Calculated properties

formula, system, functional, remark, "removal energy (at the easiest site found, with any ligands taken from the surface) [eV]"
"β-Si3N4(10-10) with 4.5 NH2 and 4.5 NH per nm², after adsorbing 3.0 HCl per nm²", "removal of one surface atom as NH3(g), 1.32 nm² cell", rev-vdW-DF2//r2SCAN+rVV10, not checked against measurements; an upper bound, 1.29